Formula  Symmetry  Case  Theory  Remark  Result
bulk crystalline SrF$_{2}$  Fm-3m  etch reaction SrF2(s) + NH3(g) → SrF(NH2)(g) + HF(g)  HSE06-D3(BJ)//r²SCAN+rVV10  only r2SCAN+rVV10 has a lab check's verdict  overall reaction energy per removed atom 6.20 eV
tungsten  Im$\bar{3}$m, No. 229  rhenium atoms randomly occupying tungsten lattice sites, defect-to-lattice-site ratio 25.0:100, frozen ions, orientationally averaged  r²SCAN + Kubo-Greenwood on PBEsol geometries  spin-orbit coupling, which is left out, would probably raise it  ρ$_{0}$ 13.6 micro-ohm cm; ratio of residual resistivity ρ$_{0}$ to defect content 0.54 μΩ cm per % of sites
O-precovered Ir(211) (3.7 O per nm²) with adsorbed CCHCHC(C)C  -  1.09 nm² surface supercell  optB88-vdW//rev-vdW-DF2  the same calculation in rev-vdW-DF2 missed its lab check on clean surfaces  formation energy (reference species: CH$_{4}$(g), H$_{2}$(g)) 8.14 eV; change in adsorbate binding energy from the clean surface (positive = weakened, negative = strengthened) 1.54 eV
bare (10$\bar{1}$0) face of beta-Si$_{3}$N$_{4}$  -  Cl atom (in AlCl; bonded to Al) of reacted AlCl3 (split into AlCl (on N) and 2 × Cl (on Si)), adsorbed at an areal density of 0.76/nm²  HSE06 ΔSCF on r²SCAN+rVV10 geometries  not checked against measurements; other products may be lower  chemical shift ΔE$_{b}$ of the chlorine 2p3/2 binding energy relative to chlorine bonded to aluminum in AlCl$_{3}$ vapour -1.33 eV
gas-phase ligand exchange ScCp2Cl + Si2H6 → ScHCp2 + SiH3SiH2Cl  -  -  collision-limit rate theory on PBE0-D3(BJ)//ωB97X-D3(BJ)  not checked against measurements; no saddle was found, and the real rate may be far lower  log10 of an upper bound on the high-pressure-limit rate coefficient in cm³ molecule⁻¹ s⁻¹ at 100 °C -27.2; log10 of an upper bound on the high-pressure-limit rate coefficient in cm³ molecule⁻¹ s⁻¹ at 200 °C -23.3; log10 of an upper bound on the high-pressure-limit rate coefficient in cm³ molecule⁻¹ s⁻¹ at 300 °C -20.7; log10 of an upper bound on the high-pressure-limit rate coefficient in cm³ molecule⁻¹ s⁻¹ at 400 °C -18.9
HfZrO4  Pc  Al on Zr's site next to N on O's site, polar orthorhombic phase, Hf and Zr in alternate (001) planes, charge +1, spin 1/2, on the O site with 1 Hf and 2 Zr at a mean 2.11 Å, about C1 symmetry, nucleus: Hf with 6 O at 2.03 to 2.20 Å and 1 N at 2.34 Å, 2.34 Å from the atom with the most spin  r²SCAN on HSE06 geometries  -  atomic spin population (Voronoi partitioning) -0.010 electrons
Ga$_{2}$O$_{3}$ in the amorphous phase  -  Ga atom (bonded to 5 O; 3.24 Å from the defect) at an O vacancy with one H 2.4 Å away (charge -1; as H on metal; the missing O was bonded to 4 Ga; the metals nearest to the vacant site are Ga at 1.2 Å, Ga at 1.5 Å, Ga at 3.2 Å, Ga at 3.4 Å and Ga at 3.4 Å)  r²SCAN  such values missed their lab check; a learned potential made the glass; metals trap two of the electrons  C_Q (e²qQ/h) of ⁷¹Ga 18.8 MHz; electric field gradient asymmetry parameter 0.19
N$_{2}$O* dissociating to N$_{2}$* + O* on Ru(0001) at 3.1 Me-amd/nm²  -  1.59 nm² cell, Me-amd: N,N'-dimethylacetamidinate  optB88-vdW//rev-vdW-DF2  not checked against measurements  reaction energy E$_{rxn}$, non-interacting separate adsorbates -2.97 eV
3C-silicon carbide  F$\bar{4}$3m, No. 216  point defect Cu$_{Si}$, 3C polytype, charge +1, spin 1, about C3v symmetry, nucleus: Si with 4 C at 1.88 to 1.89 Å, 3.06 Å from the atom with the most spin, mean of 3 alike  HSE  the isotropic part lacks core polarization  Si-29 contact hyperfine constant 9.11 MHz; anisotropic part b of the silicon-29 hyperfine interaction (where A∥ = a + 2b) 0.18 MHz
YAG (YAG)  Ia$\bar{3}$d, No. 230  point defect Ag$_{Al}$, Wyckoff 16a site, 6-fold coordinated by O, mean neighbour distance 1.92 Å  r²SCAN  the spin is unsure  m$_{loc}$(Ag), q = 0, PAW-sphere projection 0.81 μ_B; m$_{loc}$(Ag), q = -1, PAW-sphere projection 0.51 μ_B
product complex for the gas-phase ligand-exchange reaction SnH(CH$_{3}$)$_{3}$ + AlH$_{3}$ → SnH$_{2}$(CH$_{3}$)$_{2}$ + AlH$_{2}$(CH$_{3}$)  -  spin-zero state  r²SCAN-D4//ωB97X-D3(BJ)  not checked against measurements  298 K enthalpy referenced to the isolated reactants -66.9 kJ/mol
fluorinated α-Al2O3(0001), with 15.3 bridging F per nm², then modified (O replaced by 2 F: 0.7 per nm²)  -  recoil ejection of AlF from the surface, centre-of-mass kick of 17.78 eV on AlF along the outward normal, anchored by 3 Al-F bonds, Al 1.63 Å under the highest atom, 1.37 nm² cell, 0 K, one trajectory, fragment defined as the kicked atoms plus attached ligands, excluding any that came off  r²SCAN molecular dynamics  -  total on-site magnetic moment of the departing fragment's atoms at 77.67 fs 0.36 μ_B; total on-site magnetic moment of the departing fragment's atoms at 104.21 fs 0.17 μ_B